Calculated properties

Formula  Symmetry  Method  Remark  Energy of mixing from Zn4Se3Te and Zn4S3Te in the Pmm2 structure [meV/atom]
monoclinic S1 Se2 Te1 Zn4  #6  r²SCAN  doubtful: it includes the strain energy of another functional's geometry  2.875